| formula | space group | theory | result |
|---|---|---|---|
| NbPt2Zn | P4/mmm | DFT-r2SCAN | mean Bader basin volume (Nb) 12.9 Å³; mean Bader basin volume (Pt) 18.6 Å³; mean Bader basin volume (Zn) 10.5 Å³ |
| PdSr<sub>2</sub>Zn<sub>2</sub> | Amm2 | DFT-r2SCAN | nearest neighbours (Pd–Zn) 2.63 Å; nearest neighbours (Sr–Pd) 3.18 Å; nearest neighbours (Sr–Zn) 3.18 Å |
| FeCrO3 | R-3 | r2SCAN+U | electron density of states mass 8.5 m_e; effective density of conduction states at 300 K 6.3e+20 per cm³; distance to the next conduction band of its spin 0.00 eV; distance to the conduction bottom of the other spin 2.01 eV; hole mass 3.9 m_e; hole density of states mass 7.1 m_e |
| P<sub>2</sub>SiZr | Pm | DFT-r2SCAN | formation energy -0.84 eV per atom |